Calculated properties

La2Au3ZnGa4 [P-4m2], neutral H interstitial, 30-atom cell, from the pure elements | MACE-MPA-0 (machine-learned potential) | formation enthalpy -0.08 eV
Ti4MnCu [P4/mmm], neutral Ti vacancy (13-fold site), 24-atom cell, from the pure elements | MACE-MPA-0 (machine-learned potential) | formation enthalpy 3.05 eV